{"compound": "α-cristobalite SiO2(101) with a single-silanol density of 4.9 nm⁻²", "system": "band of the Si-O stretch of O bonded to Al and Si (mixed with the Al-O stretch of O bonded to Al and Si; one mode per cell) at the reacting site after the step O-SiMe3* + AlMe3 → O-AlMe2* + SiMe4 (earlier: SiMe3(NMe2) binds at O-H and loses NMe2 as HNMe2), 1.6 nm² cell", "method": "DFT (PBEsol)", "remark": "not checked against measurements; the product may have lower forms", "IR intensity per cell from the dynamic dipole normal to the surface [km/mol]": 170}